Computed values

| Formula | System | Theory | Remark | E_vac − E_VBM at the surface with the higher E_vac [eV] | E_vac − E_VBM at the surface with the lower E_vac [eV] |
|---|---|---|---|---|---|
| a free-standing (110) film of 6 cation layers cut from rutile (P42/mnm) TiO2 | 2×1 cell, bare, doped with 2 Ga for Ti and 1 O vacancy per 38 Å² cell, dopants in the middle layers | one-shot HSE06 on r2SCAN+rVV10 orbitals and geometries | not checked against measurements; the k-mesh can miss a band edge | 8.43 | 8.06 |